{"compound": "pristine am-InGaZnO4 surface", "system": "N atom (bonded to 2 C and Ta; one of 3 alike) of intact adsorbed Ta(NMe2)5, at a coverage of 0.86/nm²", "method": "HSE06 ΔSCF on r²SCAN+rVV10 geometries", "remark": "not checked against measurements; one small patch, and a learned potential made the glass; partly dissociated, with a bond stretched by over 18%; at best metastable, as a reacted form is lower; a bond of the surface opens", "core-level N 1s binding-energy shift (relative to N bonded to 2 C and Ta in gaseous Ta(NMe2)5, 1.45, 1.45 and 2.04 Å from its heavy neighbours) [eV]": 0.68}
{"compound": "(0001) surface of ruthenium with every fcc hollow occupied by one hydrogen atom", "system": "N atom (in C10H31N5Ta, which has no bond to the surface; bonded to H, 2 C and Ta) of reacted Ta(NMe2)5 (turned into C10H31N5Ta (with H from the slab, with no bond to the surface)), at a coverage of 0.99/nm²", "method": "r²SCAN ΔSCF on r²SCAN+rVV10 geometries", "remark": "not checked against measurements; other products may be lower; the hole is probably overscreened in this small cell; a charge-transfer final state, so the main line may lie higher", "N 1s binding energy shift relative to the average over inequivalent N atoms bonded to 2 C and Ta in gas-phase Ta(NMe2)5, with the work function of the adsorbate-free surface added [eV]": 2.94, "final-state (screening) part of the N 1s shift (relative to N bonded to 2 C and Ta in gaseous Ta(NMe2)5, the mean over its unlike such atoms, after adding the adsorbate-free surface's work function) [eV]": -0.99}
{"compound": "OH-terminated amorphous SiO2 (4.1 OH nm⁻²)", "system": "N atom (in a molecule with no bond to the surface; bonded to 2 C and Sn; one of 3 alike) of intact adsorbed Sn(NMe2)4, at a coverage of 0.69/nm²", "method": "PBEsol ΔSCF on r²SCAN+rVV10 geometries", "remark": "not checked against measurements; one small patch, and a learned potential made the glass; the surface is metastable, as it has a lower form; at best metastable, as a reacted form is lower", "N 1s XPS peak shift in binding energy, referenced to the N site bonded to 2 C and Sn in the gas-phase TDMASn precursor [eV]": 0.66}
{"compound": "OH-terminated amorphous HfO2 (6.7 OH nm⁻²)", "system": "N atom (bonded to 2 C and Zr; one of 2 alike) of intact adsorbed Zr(NMe2)4, at a coverage of 0.84/nm²", "method": "PBEsol ΔSCF on r²SCAN+rVV10 geometries", "remark": "not checked against measurements; one small patch, and a learned potential made the glass; at best metastable, as a reacted form is lower; a bond of the surface opens", "N 1s CLS (reference: N coordinated to 2 C and 1 Zr in a free Zr(NMe2)4 molecule) [eV]": -0.70}
{"compound": "SiO2 film on Si3N4", "system": "N atom (bonded to 3 Si at 1.70 to 1.71 Å; 3.3 Å from the defect's centre; 5.6 Å into the amorphous Si3N4 from the interface) at a Si dangling bond (backed by three N) (charge -1; 6.9 Å into the amorphous Si3N4 from the interface) in a stack", "method": "PBEsol ΔSCF on HSE06 geometries", "remark": "atoms' shifts narrowly missed their lab check; one small model of the interface", "core-level shift (CLS) of N 1s from its mean binding energy inside the pristine (defect-free) amorphous Si3N4 [eV]": -0.72, "initial-state (IS) core-level shift ΔEIS of N 1s, with the mean binding energy inside the defect-free amorphous Si3N4 taken as zero [eV]": -0.84, "core-hole screening part of the nitrogen 1s XPS peak shift from the mean position inside the defect-free amorphous Si3N4 layer [eV]": 0.12}
{"compound": "alpha-Al2O3", "space_group": "R-3c", "system": "interstitial N, charge -1, atom: N with 1 O at 1.50 Å and 3 Al at 1.84 to 1.90 Å, part of the defect", "method": "HSE06 ΔSCF on r²SCAN geometries", "remark": "such values missed their lab check", "N 1s core-level shift with respect to N_O in the -1 charge state [eV]": 2.09}
{"compound": "β-Si3N4", "space_group": "P63/m", "system": "Ge on N's site, charge +3, on the N site with 3 Si at 1.73 to 1.74 Å, atom: N with 4 Si at 1.85 to 1.87 Å, 4.5 Å from the defect", "method": "PBEsol ΔSCF on r²SCAN geometries", "remark": "such values missed their lab check", "N 1s core-level shift relative to the same site in the perfect crystal [eV]": 2.81, "N 1s core-level shift with respect to the site-averaged pristine bulk value [eV]": 2.90}
{"compound": "pristine TiN (100) facet", "system": "N atom (bonded to N, and to Ti of the surface) of intact adsorbed N2O, at a coverage of 0.86/nm²", "method": "PBEsol ΔSCF on r²SCAN+rVV10 geometries", "remark": "not checked against measurements; at best metastable, as a reacted form is lower", "ΔBE(N 1s) relative to N-bonded N in N2O gas, after adding the adsorbate-free surface work function Φ [eV]": -7.80}
{"compound": "Si3N4 on polar GaN surfaces", "system": "N atom (bonded to 3 Si at 1.81 to 1.83 Å; 4.4 Å from the defect's centre; 2.0 Å into the amorphous Si3N4 from the interface at the N face (000-1) of GaN) at an N vacancy (charge +1; 5.5 Å into the amorphous Si3N4 from the interface at the Ga face (0001) of GaN) in a stack", "method": "HSE06 ΔSCF", "remark": "atoms' shifts narrowly missed their lab check; one small model of the interface", "N 1s BE shift vs. the same atom without the defect [eV]": 2.21}
{"compound": "pristine AlN (10-10) facet", "system": "N atom (in C4H12NSi; bonded to 2 C and Si, and to Al of the surface) of reacted SiMe3(NMe2) (split into C4H12NSi (on Al and N) and CH3 (on Al)), at a coverage of 1.08/nm²", "method": "HSE06 ΔSCF on r²SCAN+rVV10 geometries", "remark": "not checked against measurements; other products may be lower", "ΔBE(N 1s) vs. N bonded to 2 C and 1 Si in Me3SiNMe2(g) [eV]": 1.04}
{"compound": "metal-insulator-metal stack (amorphous Al2O3, TiN(001) electrodes, O excess of 5.2 atoms/nm²)", "system": "N atom (bonded to 1 N at 1.35 Å and 3 Ti at 1.94 to 2.20 Å; bonded to the added N; in the electrode's outer plane) at interstitial N (1.0 Å outside the electrode's outer plane) in a stack", "method": "LAK ΔSCF on r²SCAN geometries", "remark": "atoms' shifts narrowly missed their lab check; one small model of the interface; the stack has a lower, rebuilt form; includes a wider rearrangement of the stack; atoms move off their sites", "N 1s BE shift vs. the same atom without the defect [eV]": 1.39}
{"compound": "bare Rh(111) slab", "system": "N atom (bonded to H and 2 C, and to Rh of the surface) of intact adsorbed HNMe2, at a coverage of 1.01/nm²", "method": "r²SCAN ΔSCF on r²SCAN+rVV10 geometries", "remark": "not checked against measurements", "core-level N 1s binding-energy shift (relative to N bonded to H and 2 C in gaseous HNMe2, after adding the adsorbate-free surface's work function) [eV]": 0.19, "initial-state part of the N 1s shift (relative to N bonded to H and 2 C in gaseous HNMe2, after adding the adsorbate-free surface's work function) [eV]": 3.31, "final-state (screening) part of the N 1s shift (relative to N bonded to H and 2 C in gaseous HNMe2, after adding the adsorbate-free surface's work function) [eV]": -3.12}
{"compound": "pristine NiAl (110) facet", "system": "N atom (bonded to 3 C and Al) of intact adsorbed AlH3(NMe3), at a coverage of 1.08/nm²", "method": "PBEsol ΔSCF on r²SCAN+rVV10 geometries", "remark": "not checked against measurements; the hole is probably overscreened in this small cell", "core-level N 1s binding-energy shift (relative to N bonded to 3 C and Al in gaseous AlH3(NMe3), after adding the adsorbate-free surface's work function) [eV]": -0.34}
{"compound": "pristine GaN (10-10) facet", "system": "N atom (in C4H12NSi; bonded to 2 C and Si, and to Ga of the surface) of reacted SiMe3(NMe2) (split into C4H12NSi (on Ga and N) and CH3 (on Ga)), at a coverage of 1.01/nm²", "method": "PBEsol ΔSCF on r²SCAN+rVV10 geometries", "remark": "not checked against measurements; other products may be lower", "ΔBE(N 1s) vs. N bonded to 2 C and 1 Si in Me3SiNMe2(g) [eV]": 1.08}
{"compound": "monoclinic zirconia", "space_group": "P2_1/c", "system": "vacancy–N defect pair (V_O–N_O), charge -1, on the O site with 4 Zr at 2.15 to 2.27 Å, atom: N with 4 Zr at 2.10 to 2.23 Å and 2 O at 2.58 to 2.69 Å, part of the defect", "method": "PBEsol ΔSCF on r²SCAN geometries", "remark": "such values missed their lab check", "N 1s core-level shift with respect to N_O in the -1 charge state [eV]": 0.07}
{"compound": "bare Mo(110) slab", "system": "N atom (in C5H15N2Si; bonded to 2 C and Si) of reacted SiMe2(NMe2)2 (split into C5H15N2Si (on Mo) and CH3 (on Mo)), at a coverage of 0.89/nm²", "method": "PBEsol ΔSCF on r²SCAN+rVV10 geometries", "remark": "not checked against measurements; other products may be lower; the hole is probably overscreened in this small cell", "chemical shift of the nitrogen 1s binding energy relative to N with 2 C and one Si as neighbours in bis(dimethylamino)dimethylsilane vapour, with the surface's pre-adsorption work function added [eV]": -0.48}
{"compound": "4H-silicon carbide", "system": "N interstitial defect, 4H polytype, charge +1, on the C site with 4 Si at 1.88 to 1.90 Å, atom: N with 1 C at 1.33 Å and 2 Si at 1.73 to 1.77 Å, part of the defect", "method": "PBEsol ΔSCF on r²SCAN geometries", "remark": "such values missed their lab check; less sure, as charge may have moved towards the hole", "N 1s core-level shift with respect to N_C in the +1 charge state [eV]": -0.95}
{"compound": "pristine RuAl (110) facet", "system": "N atom (bonded to 2 C and Si) of intact adsorbed SiH3(NiPr2), at a coverage of 1.00/nm²", "method": "r²SCAN ΔSCF on r²SCAN+rVV10 geometries", "remark": "not checked against measurements; at best metastable, as a reacted form is lower", "N 1s core-electron binding energy shift (ΔCEBE) relative to N attached to 2 C and Si in an isolated SiH3(NiPr2) molecule, once the adsorbate-free surface's work function is added [eV]": -0.46, "initial-state part of the N 1s shift (relative to N bonded to 2 C and Si in gaseous SiH3(NiPr2), after adding the adsorbate-free surface's work function) [eV]": 1.31, "final-state (screening) part of the N 1s shift (relative to N bonded to 2 C and Si in gaseous SiH3(NiPr2), after adding the adsorbate-free surface's work function) [eV]": -1.77}
{"compound": "cubic boron nitride", "system": "substitutional O on the N site, charge +1, atom: N with 4 B at 1.53 to 1.58 Å, 2.5 Å from the defect", "method": "HSE06 ΔSCF on r²SCAN geometries", "remark": "such values missed their lab check", "N 1s core-level shift relative to the perfect crystal [eV]": 0.82}
{"compound": "clean C54 TiSi2(001) surface", "system": "N atom (bonded to 2 C and Hf) of intact adsorbed HfCp(NMe2)3, at a coverage of 0.64/nm²", "method": "PBEsol ΔSCF on r²SCAN+rVV10 geometries", "remark": "not checked against measurements; the thin slab distorts; the surface is metastable, as it has a lower form; partly dissociated, with a bond stretched by over 18%; the hole is probably overscreened in this small cell; a charge-transfer final state, so the main line may lie higher", "shift in nitrogen 1s binding energy from that of nitrogen bonded to 2 C and Hf in cyclopentadienyltris(dimethylamido)hafnium vapour, on adding the work function of the surface without the adsorbate [eV]": -1.06}
{"compound": "amorphous HfO2 film with TiN(001) top and bottom electrodes", "system": "N atom (bonded to 6 Ti at 1.97 to 2.46 Å; 2.1 Å from the defect's centre; 4.0 Å into the electrode from the electrode's outer plane) at interstitial O (3.2 Å into the electrode from the electrode's outer plane) in a stack", "method": "PBEsol ΔSCF on r²SCAN geometries", "remark": "atoms' shifts narrowly missed their lab check; one small model of the interface; the stack has a lower, rebuilt form", "N 1s BE shift vs. the same atom without the defect [eV]": -0.72, "initial-state N 1s binding energy shift relative to the same atom in the defect-free structure [eV]": -0.47, "final-state (screening) contribution to the N 1s binding energy shift relative to the same atom in the defect-free structure [eV]": -0.25}